Simulation summary

Task: estimate the RPA@PBEsol result for S2Se2V3 (space group Cm, monoclinic) (remark: doubtful: it includes the strain energy of another functional's geometry).
Answer: mixing energy relative to V3Se4 and V3S4 in the C2/m structure 10.65 meV atom⁻¹